First-principles data

compound, case, theory, ¹⁴N nuclear quadrupole coupling constant [MHz], Voronoi spin population of the atom [electrons]
AlN, "B(Al)–Sc(Al) pair, charge -1, spin 1/2, about C1 symmetry, nucleus: N with 1 B at 1.55 Å, 2 Al at 1.91 to 1.93 Å and 1 Sc at 2.11 Å, 2.11 Å from the atom with the most spin", r2SCAN on HSE06 geometries, -1.66, 0.055
GaN, "W(Ga) defect, charge +1, spin 1, about C3v symmetry, nucleus: N with 1 W at 1.98 Å and 3 Ga at 1.98 to 1.99 Å, 1.98 Å from the atom with the most spin, mean of 3 alike", r2SCAN on HSE06 geometries, -0.65, 0.073